Simulation summary

Q: What does r2SCAN give for La₃Ba (R-3m, no. 166)?
A: The enthalpy of formation is 0.08 eV per atom.

Q: What does r2SCAN give for AlCr₄GeC₂ (P-6m2, no. 187)?
A: The enthalpy of formation is -0.07 eV per atom.

Q: What does r2SCAN give for Zn₂TaTi₃ (Pmmm, no. 47)?
A: The enthalpy of formation is -0.14 eV per atom.

Task: estimate the r2SCAN result for Ag₃PdLa₄ (Pmm2, no. 25).
Answer: enthalpy of formation -0.40 eV per atom

Q: What does r2SCAN give for Hf4Zr4In3 (Immm)?
A: The enthalpy of formation is -0.21 eV per atom.

Q: What does r2SCAN give for FrSr2Nb3O10 (P4/mmm)?
A: The enthalpy of formation is -3.06 eV per atom.

Task: estimate the r2SCAN+rVV10 result for InPmPbBr₆ (P-31c, no. 163).
Answer: enthalpy of formation -1.43 eV per atom

Task: estimate the r2SCAN result for Fe₄Mn₂GeSi (R-3m, no. 166).
Answer: enthalpy of formation -0.08 eV per atom

Q: What does r2SCAN give for Au₃PdMg₄ (R-3m, no. 166)?
A: The enthalpy of formation is -0.64 eV per atom.

Q: What does r2SCAN+U+rVV10 give for MnHgLi₂Br₆ (R3, no. 146)?
A: The enthalpy of formation is -1.20 eV per atom.

Q: What does r2SCAN give for Ta2RhSi2 (C2/m)?
A: The enthalpy of formation is -0.68 eV per atom.

Q: What does r2SCAN give for Ni5AlP (P4/mmm)?
A: The enthalpy of formation is -0.54 eV per atom.

Q: What does r2SCAN give for Rh4Al (I4/m)?
A: The enthalpy of formation is -0.41 eV per atom.

Q: What does r2SCAN give for Ga₂NiMn (P4/mmm, no. 123)?
A: The enthalpy of formation is -0.25 eV per atom.

Q: What does r2SCAN give for Gd3Al2 (P42/mnm)?
A: The enthalpy of formation is -0.41 eV per atom.

Task: estimate the r2SCAN+rVV10 result for YbNa₃Br₆ (C2, no. 5).
Answer: enthalpy of formation -1.82 eV per atom

Q: What does r2SCAN give for RbCa2NpO6 (R3)?
A: The enthalpy of formation is -2.85 eV per atom.

Task: estimate the r2SCAN+rVV10 result for Sr3ScAs3 (Cmce).
Answer: enthalpy of formation -1.40 eV per atom

Q: What does r2SCAN+rVV10 give for C₆H₆OS₄ (Cc, no. 9)?
A: The enthalpy of formation is -0.07 eV per atom.

Task: estimate the r2SCAN+rVV10 result for LiH₂Cl (Amm2, no. 38).
Answer: enthalpy of formation -0.99 eV per atom

Q: What does r2SCAN give for NbIrSr₂O₆ (Fm-3m, no. 225)?
A: The enthalpy of formation is -2.61 eV per atom.

Task: estimate the r2SCAN+rVV10 result for NpBa₂Na₃S₆ (C2/m, no. 12).
Answer: enthalpy of formation -1.78 eV per atom

Q: What does r2SCAN give for In₆CdRb (P4/mmm, no. 123)?
A: The enthalpy of formation is -0.17 eV per atom.

Q: What does r2SCAN give for Y3RhIr2 (P4/mmm)?
A: The enthalpy of formation is -0.87 eV per atom.